Computed values

delafossite copper(I) chromite, evaluated at temperature T = 600 K
functional: r2SCAN+U
median heat-carrier MFP: 35 nm
median speed of heat-carrying phonons: 3.9 km s⁻¹
median phonon scattering time for heat-carrying modes: 8.0 ps

In2GeSe (I-42d), evaluated at temperature T = 600 K
functional: r2SCAN+rVV10
median heat-carrier MFP: 50 nm
median speed of heat-carrying phonons: 2.0 km s⁻¹
median phonon scattering time for heat-carrying modes: 28 ps